Within mTASK, a (11-20)-oriented surface of S1 Sc2 Se1 (R3m, #160) (7.3 Å film) is found to have a computed band gap of 0.00 eV.